formula	space group	method	average distance from the Cd site to its 6 nearest neighbors [Å]
Cd2 N3 Ta1	C2/m, no. 12	r2SCAN meta-GGA	2.447